DFT results

Crystal, Space group, measured, Theory, Result
Li2SnGeS4, I-42m, -, r²SCAN, density 3.38 g/cm³; energy above competing phases 35 meV/atom; cohesive energy 3.61 eV/atom
alpha-quartz BeF2, #152, "BeF2 (amorphous, glass): density = 1.982 g/cm³; BeF2 (phase not stated): cohesive energy = 1502 kJ/mol (atomization energy of the solid, per formula unit)", r²SCAN, density 2.40 g/cm³; energy above competing phases -1910 meV/atom; cohesive energy 5.33 eV/atom
Bi3OTe3, #176, -, r²SCAN+rVV10, density 7.48 g/cm³; energy above competing phases 133 meV/atom; cohesive energy 2.94 eV/atom; states at Fermi level 0.17 per eV per atom
SrNi3Ga2, #191, -, r²SCAN, density 7.14 g/cm³; energy above competing phases -4 meV/atom; cohesive energy 3.96 eV/atom; states at Fermi level 0.25 per eV per atom
HfZr2C2, #15, -, r²SCAN, density 8.26 g/cm³; energy above competing phases 54 meV/atom; cohesive energy 7.44 eV/atom; states at Fermi level 0.45 per eV per atom
Nd3CuSi3, #44, -, GGA-PBEsol, density 6.32 g/cm³; energy above competing phases 24 meV/atom; states at Fermi level 0.96 per eV per atom
Ca3Al2N4, C2/c, "Ca3Al2N4 (monoclinic, second polymorph): density = 3.166 g/cm³ (single crystal, calculated from X-ray cell)", r²SCAN, density 3.21 g/cm³; energy above competing phases -10 meV/atom; cohesive energy 4.96 eV/atom
CrVO4-type InPO4, #63, "density = 4.9 g/cm³ (orthorhombic, 298 K)", r²SCAN+rVV10, density 4.85 g/cm³; energy above competing phases -69 meV/atom; cohesive energy 5.23 eV/atom
CuHg2BS4, #82, -, r²SCAN, density 6.50 g/cm³; energy above competing phases 28 meV/atom
NdRh3B2, #191, -, r²SCAN, density 9.78 g/cm³; energy above competing phases 13 meV/atom; states at Fermi level 0.46 per eV per atom
Zr4Zn2O, #227, -, r²SCAN, density 7.07 g/cm³; energy above competing phases -10 meV/atom; cohesive energy 5.13 eV/atom; states at Fermi level 0.39 per eV per atom
La3Ga3Al2SnO14, #150, -, r²SCAN, density 5.62 g/cm³; energy above competing phases 17 meV/atom; cohesive energy 5.98 eV/atom
SbPO4, #11, density = 4.45 g/cm³ (X-ray density), r²SCAN+rVV10, density 4.46 g/cm³; energy above competing phases -73 meV/atom; cohesive energy 5.02 eV/atom
MnUO4, #74, density = 7.54 g/cm³ (X-ray density), r²SCAN+U, density 7.59 g/cm³; energy above competing phases -19 meV/atom
MgCr2S4, #12, -, r²SCAN, density 3.42 g/cm³; energy above competing phases 19 meV/atom; cohesive energy 4.16 eV/atom
GdZrCo4B4, #123, -, r²SCAN, density 7.87 g/cm³; energy above competing phases 28 meV/atom; cohesive energy 5.87 eV/atom; states at Fermi level 0.44 per eV per atom